r2SCAN+rVV10 run on phenol adsorbed on hydroxylated α-Al2O3(0001), with 15.3 bridging OH per nm², coverage 0.73 per nm², intact finished: net QTAIM charge of the adsorbate = -0.03 e, adsorption-induced change in vacuum level, ΔE_vac = 0.31 eV
r2SCAN+rVV10 run on tBuOH adsorbed on Si0.5Ge0.5(100)-(2×1), with one H on each dimer atom, coverage 0.82 per nm², intact (remark: one random arrangement of the alloy; at best metastable, as a reacted form is lower in r2SCAN+rVV10) finished: net QTAIM charge of the adsorbate = -0.02 e, adsorption-induced change in vacuum level, ΔE_vac = -0.27 eV
rev-vdW-DF2 run on incoming H atom adsorbed on Ru(0001) with 11.8 F per nm² already on the surface, 1.02 nm² cell finished: net atoms-in-molecules (AIM) charge of the adsorbate = -0.19 e, work function shift upon adsorption = 0.07 eV, maximum harmonic vibrational wavenumber of the adsorbate = 1102 cm^-1
rev-vdW-DF2 run on CNH on (131)-oriented C54 TiSi2 with a mixed Si/Ti terminating layer (crystal axes chosen so that a < b < c) finished: net atoms-in-molecules (AIM) charge of the adsorbate = -2.13 e, adsorbate-induced work function change, one adsorbate per 1.11 nm² = -0.13 eV, maximum harmonic vibrational wavenumber of the adsorbate = 3325 cm^-1
rev-vdW-DF2 run on Ir(CO)(ads) on IrAl(110) with Al/Ir termination finished: net atoms-in-molecules (AIM) charge of the adsorbate = -1.01 e, adsorbate-induced work function change, one adsorbate per 1.02 nm² = 0.23 eV, maximum harmonic vibrational wavenumber of the adsorbate = 1964 cm^-1
r2SCAN+rVV10 run on SiMe2(NMe2)2 adsorbed on fluorinated monoclinic HfO2(001), with 7.6 bridging F per nm², coverage 0.95 per nm², intact (remark: one of several forms of this termination; the surface is metastable, as it has a lower form) finished: net QTAIM charge of the adsorbate = 0.15 e, adsorption-induced change in vacuum level, ΔE_vac = -1.12 eV
rev-vdW-DF2 run on Al(CH3)Cp adsorbed on Al/Co-terminated CoAl(110) finished: net atoms-in-molecules (AIM) charge of the adsorbate = -0.31 e, adsorbate-induced work function change, one adsorbate per 0.91 nm² = -0.73 eV, maximum harmonic vibrational wavenumber of the adsorbate = 3045 cm^-1
rev-vdW-DF2 run on SiBrI2 on Si-terminated h-MoSi2(10-11) (remark: the surface itself rearranges) finished: net atoms-in-molecules (AIM) charge of the adsorbate = -0.31 e, adsorbate-induced work function change, one adsorbate per 1.07 nm² = -0.28 eV, maximum harmonic vibrational wavenumber of the adsorbate = 406 cm^-1
rev-vdW-DF2 run on BHOH(ads) on Mo(321) finished: net atoms-in-molecules (AIM) charge of the adsorbate = -0.75 e, adsorbate-induced work function change, one adsorbate per 1.11 nm² = -0.35 eV, maximum harmonic vibrational wavenumber of the adsorbate = 3537 cm^-1
rev-vdW-DF2 run on cyclo[CH(O)CHCHCHCH](ads) on Rh(111) finished: net atoms-in-molecules (AIM) charge of the adsorbate = -0.52 e, adsorbate-induced work function change, one adsorbate per 1.01 nm² = -0.68 eV, maximum harmonic vibrational wavenumber of the adsorbate = 3067 cm^-1
rev-vdW-DF2 run on TiNF2(ads) on TiN(100) with N/Ti termination finished: net atoms-in-molecules (AIM) charge of the adsorbate = -0.82 e, adsorbate-induced work function change, one adsorbate per 1.07 nm² = 0.57 eV, maximum harmonic vibrational wavenumber of the adsorbate = 846 cm^-1
r2SCAN+rVV10 run on MeSH adsorbed on amorphous SiO2 with 4.1 Si-CH3 per nm², coverage 0.69 per nm², intact (remark: one small patch, and a learned potential made the glass) finished: net QTAIM charge of the adsorbate = 0.02 e, adsorption-induced change in vacuum level, ΔE_vac = 0.20 eV